Task: estimate the WC result for VTlF8 (space group Amm2).
Answer: electron effective mass m* 0.44 m_e

Task: estimate the GGA-PBEsol result for CuZr3P (space group Cmcm).
Answer: volume 19.0 Å³/atom

Task: estimate the HSE12s result for Sn2Ta2S7Se (space group P3m1) (at 1 GPa).
Answer: density of electronic states g(E) within roughly 0.4 eV on either side of the Fermi level 0.255 states/eV per atom

Task: estimate the GGA-PBEsol result for C4H7BrINSe2 (space group Cc) (remark: doubtful).
Answer: hole conductivity effective mass (directional harmonic mean) 3.211 m_e

Task: estimate the HISS result for TaInCd2O6 (space group R3).
Answer: volume 12.3 Å³/atom

Q: What does rVV10 give for C7H11NO5 (space group P-1) (+1% uniaxial strain along [010])?
A: The computed lowest direct band-gap energy E_dir is 2.718 eV.

Task: estimate the GGA-PBEsol result for MnB2SiO6 (space group R-3).
Answer: E_f -2.34 eV per atom

Q: What does PET-OMat-S (machine-learned potential) give for TaK3Se3Te (space group Cmc2_1)?
A: The E_f is -1.05 eV per atom.

Q: What does r²SCAN give for Mo14NbCu (space group Cmmm)?
A: The crystal density is 9.960 g/cm3, the avg. NN distance r_NN is 2.705 Å, the cell length a is 6.308 Å, the b is 8.915 Å, the lattice parameter c is 8.892 Å and the ⟨d⟩ from the Cu site to its 8 NNs is 2.739 Å.

Task: estimate the MVS result for SnMn2Se4 (space group I-42m) (on the lattice of Mn2GeSe4).
Answer: net magnetic moment μ 0.00 μ_B/atom

Q: What does SevenNet-0 (machine-learned potential) give for Bi2InAu2 (space group P2_1/m) (remark: doubtful: it relaxed to a cell whose proportions differ from the given one's by over 8%; without LO-TO splitting)?
A: The highest phonon wavenumber at q = 0 (without LO–TO splitting) is 115 cm⁻¹.

Task: estimate the EV93 result for GeI2 (space group P63mc) (on the lattice of GeAt2).
Answer: hole conductivity effective mass (directional harmonic mean) 1.760 m_e

Q: What does GGA-PBEsol give for Al7Cu2Pt5 (space group Cmmm) (-0.8% biaxial strain in the (001) plane) (remark: doubtful)?
A: The total energy per atom referenced to zero strain is 1.088 meV atom⁻¹.

Q: What does v2-sregTM give for Co2Pt5SiGe3 (space group P3m1)?
A: The density of electronic states g(E) within roughly 0.4 eV on either side of the Fermi level is 0.533 states/eV per atom.

Q: What does GGA-PBEsol give for Au5Pd4 (space group C2/m)?
A: The 589 nm reflectivity is 62.11 % and the k at 193 nm is 1.571.

Task: estimate the BEEF-vdW result for MoVB (space group Cmcm).
Answer: density of electronic states g(E) within roughly 0.2 eV on either side of the Fermi level 0.472 states/eV per atom

Task: estimate the optB88-vdW+SOC result for Ni3PdS4 (space group P-43m).
Answer: density of electronic states g(E) within roughly 0.2 eV on either side of the Fermi level 0.908 states/eV per atom

Task: estimate the GGA-PBEsol result for ScInGaAlSe6 (space group R3).
Answer: E_f -0.78 eV per atom

Q: What does r²SCAN give for Al3InAs2P2 (space group Pm) (on the lattice of GaAl3As2P2) (remark: doubtful)?
A: The electron effective mass m* is 0.32 m_e.

Task: estimate the LDA result for CoZrHfSi2 (space group I-4m2).
Answer: volume 15.8 Å³/atom

Task: estimate the HSE06 result for V4NbZr (space group Cm).
Answer: E_f 0.01 eV per atom

Q: What does vdW-DF-cx give for RhPd8 (space group I4/mmm) (+2.25% biaxial strain in the (001) plane)?
A: The density of electronic states g(E) within roughly 0.2 eV on either side of the Fermi level is 2.209 states/eV per atom.

Task: estimate the PET-OMAD-S (machine-learned potential) result for ZnAu2Ba2 (space group C2/m) (+1.6% biaxial strain in the (001) plane, other dimensions held).
Answer: total energy per atom referenced to zero strain 3.662 meV atom⁻¹ and avg. in-plane stress (+ = tension) 1.225 GPa

Q: What does GGA-PBEsol give for Co2NbMoSi4 (space group P-4m2) (remark: without LO-TO splitting)?
A: The highest phonon wavenumber at q = 0 (without LO–TO splitting) is 457 cm⁻¹.